Q: What does r2SCAN meta-GGA give for Ca5Mg4 in C2/m?
A: The mean Bader charge (Ca) is 1.14 e and the mean Bader charge (Mg) is -1.43 e.

Task: estimate the r2SCAN meta-GGA result for LaPdPtGa in P-3m1.
Answer: mean Bader charge (La) 1.61 e, mean Bader charge (Pd) -0.79 e, mean Bader charge (Pt) -1.18 e and mean Bader charge (Ga) 0.36 e